Calculated properties

O6 Sc1 Y3 (Ia3̄, no. 206), antisite Y on the Sc sublattice by r2SCAN with HSE06 band edges (remark: Its formation energy is below zero at every Fermi level, so either the crystal takes up this defect in bulk, or a competing phase that would limit it isn't listed) -> unpaired electrons (charge 0) 0.00, unpaired electrons (charge -1) 1, unpaired electrons (charge -2) 0.00
monoclinic aluminum niobate, interstitial H by r2SCAN with HSE06 band edges -> unpaired electrons (charge +1) 0.00, unpaired electrons (charge 0) 1, unpaired electrons (charge -1) 0.00
SrMgP3O2N5 (P21/c), Mn on Mg's site by r2SCAN with HSE06 band edges -> unpaired electrons (charge +2) 3, unpaired electrons (charge +1) 4, unpaired electrons (charge 0) 5, unpaired electrons (charge -1) 4, unpaired electrons (charge -3) 4
ordered inverse spinel magnesium orthotitanate, Cl at the O position, on the 8d position, fractional coordinates 0.03, 0.26, 0.75 by r2SCAN with HSE06 band edges (remark: further charges may be stable) -> unpaired electrons (charge +1) 0.00, unpaired electrons (charge 0) 1
Ca4MgSi2N6 (Fddd), N vacancy, site 16f at 0.12 0.49 0.12 by r2SCAN with HSE06 band edges -> unpaired electrons (charge +3) 0.00, unpaired electrons (charge +2) 1, unpaired electrons (charge +1) 0.00, unpaired electrons (charge 0) 1, unpaired electrons (charge -1) 0.00
Dy1 Nb1 O6 Sr2 (P2₁/c, no. 14), N at the O position, 4e site (0.35, 0.23, 0.05) by r2SCAN with HSE06 band edges -> unpaired electrons (charge +2) 1, unpaired electrons (charge +1) 0.00, unpaired electrons (charge 0) 1, unpaired electrons (charge -1) 0.00
Mg2Al2S5 (P-3m1), Li on Mg's site by r2SCAN+rVV10 with HSE06 band edges -> unpaired electrons (charge +1) 0.00, unpaired electrons (charge 0) 1, unpaired electrons (charge -1) 0.00
γ-germanium nitride (Fd3̄m, no. 227), Al at the Ge position, on the 16d position, fractional coordinates 0.5, 0.5, 0.5 by r2SCAN with HSE06 band edges (remark: further charges may be stable) -> unpaired electrons (charge 0) 1, unpaired electrons (charge -1) 0.00
rhombohedral boron carbide, N at the C position, direct coordinates 0 0 0.11, Wyckoff symbol 6c by r2SCAN with HSE06 band edges -> unpaired electrons (charge +1) 0.00, unpaired electrons (charge 0) 1
Hg1 Mg1 Se4 Zn2 (I4̄2m, no. 121), Li at the Hg position by r2SCAN+rVV10 with HSE06 band edges (remark: further charges may be stable) -> unpaired electrons (charge 0) 1, unpaired electrons (charge -1) 0.00
BaPdS2 (Cmcm), F on S's site by r2SCAN+rVV10 with HSE06 band edges -> unpaired electrons (charge +1) 0.00, unpaired electrons (charge 0) 1, unpaired electrons (charge -1) 0.00
Ge3 O8 Si1 (P3₂21, no. 154), P at the Si position by r2SCAN with HSE06 band edges (remark: further charges may be stable) -> unpaired electrons (charge +1) 0.00, unpaired electrons (charge 0) 1
cubic zirconium oxysulfide, N at the S position by r2SCAN with HSE06 band edges -> unpaired electrons (charge +3) 0.00, unpaired electrons (charge +2) 1, unpaired electrons (charge +1) 0.00, unpaired electrons (charge -1) 0.00
WZ aluminum arsenide, antisite Al on the As sublattice by r2SCAN with HSE06 band edges -> unpaired electrons (charge +2) 2, unpaired electrons (charge 0) 2, unpaired electrons (charge -1) 1, unpaired electrons (charge -2) 0.00
As1 Bi1 Ca2 O6 (Cmc2₁, no. 36), Mo at the As position by r2SCAN with HSE06 band edges -> unpaired electrons (charge +1) 0.00, unpaired electrons (charge 0) 1, unpaired electrons (charge -1) 0.00
Al2 B2 Ca1 O7 (R3̄c, no. 167), missing O atom, on the 6a site, fractional coordinates 0, 0, 0.25 by r2SCAN with HSE06 band edges (remark: further charges may be stable) -> unpaired electrons (charge +2) 0.00, unpaired electrons (charge +1) 1, unpaired electrons (charge 0) 0.00
GeS (germanium monosulfide) (P2₁/m, no. 11), antisite Ge on the S sublattice by r2SCAN+rVV10 with HSE06 band edges (remark: further charges may be stable; The perfect crystal gains by a distortion that a defect or a carrier set off in another calculation, so it is probably unstable at 0 K, and these numbers are for the undistorted form) -> unpaired electrons (charge 0) 0.00, unpaired electrons (charge -1) 1, unpaired electrons (charge -2) 0.00
Y2MgSe4 (Fd-3m), interstitial Se by r2SCAN+rVV10 with HSE06 band edges -> unpaired electrons (charge +2) 0.00, unpaired electrons (charge +1) 1, unpaired electrons (charge 0) 0.00
La1 P3 Si1 (P2₁/c, no. 14), C at the P position, 4e site (0.16, 0.06, 0.46) by r2SCAN with HSE06 band edges (remark: further charges may be stable) -> unpaired electrons (charge 0) 1, unpaired electrons (charge -1) 0.00
Mg6TiO8 (Fm-3m), Cl on O's site, site 24e at 0.23 0 0 by r2SCAN with HSE06 band edges -> unpaired electrons (charge +1) 0.00, unpaired electrons (charge 0) 1
clinobarylite (BaBe₂Si₂O₇), La at the Ba position by r2SCAN with HSE06 band edges (remark: further charges may be stable) -> unpaired electrons (charge +1) 0.00, unpaired electrons (charge 0) 1
Ba3 Sn2 (P4₃2₁2, no. 96), missing Ba atom, on the 4a site, fractional coordinates 0.18, 0.18, 0 by r2SCAN with HSE06 band edges -> unpaired electrons (charge 0) 0.00, unpaired electrons (charge -1) 1, unpaired electrons (charge -2) 0.00
Fe1 Pt1 Sb2 Ti2 (I4̄2d, no. 122), Se at the Sb position by r2SCAN with HSE06 band edges (remark: further charges may be stable) -> unpaired electrons (charge +1) 0.00, unpaired electrons (charge 0) 1
La4SiO8 (Pnma), C on O's site, site 4c at 0.34 0.25 0.76 by r2SCAN with HSE06 band edges (remark: further charges may be stable) -> unpaired electrons (charge +4) 0.00, unpaired electrons (charge +3) 1, unpaired electrons (charge 0) 2, unpaired electrons (charge -1) 1, unpaired electrons (charge -2) 0.00
Ca1 Si1 Sr1 (Pnma, no. 62), N at the Si position by r2SCAN with HSE06 band edges -> unpaired electrons (charge +1) 0.00, unpaired electrons (charge 0) 1
Mg1 Se2 Zn1 (Cm, no. 8), missing Se atom, on the 2a site, fractional coordinates 0.93, 0, 0.32 by r2SCAN+rVV10 with HSE06 band edges -> unpaired electrons (charge +2) 0.00, unpaired electrons (charge 0) 0.00, unpaired electrons (charge -1) 1, unpaired electrons (charge -2) 0.00
diamond-cubic germanium, substitutional Cr by r2SCAN with HSE06 band edges (remark: further charges may be stable) -> unpaired electrons (charge 0) 2, unpaired electrons (charge -1) 3
Sr2CaO3 (P-3m1), Ca vacancy by r2SCAN with HSE06 band edges -> unpaired electrons (charge -1) 1, unpaired electrons (charge -2) 0.00
Mg1 O4 Te1 (P2/c, no. 13), F at the O position, 4g site at (0.24, 0.12, 0.59) by r2SCAN with HSE06 band edges -> unpaired electrons (charge +1) 0.00, unpaired electrons (charge 0) 1, unpaired electrons (charge -1) 0.00
B2 Be1 Na2 O5 (C2/c, no. 15), antisite Be on the B sublattice by r2SCAN with HSE06 band edges (remark: further charges may be stable) -> unpaired electrons (charge 0) 1, unpaired electrons (charge -1) 0.00
O5 Ta1 V1 (P2₁/c, no. 14), Ti at the Ta position, 4e site (0.44, 0.75, 0.8) by r2SCAN with HSE06 band edges -> unpaired electrons (charge +3) 0.00, unpaired electrons (charge +1) 0.00, unpaired electrons (charge -1) 0.00
sulvanite-type copper tantalum sulfide (P4̄3m, no. 215), antisite Ta on the Cu sublattice by r2SCAN with HSE06 band edges -> unpaired electrons (charge +2) 0.00, unpaired electrons (charge +1) 1, unpaired electrons (charge 0) 0.00, unpaired electrons (charge -1) 1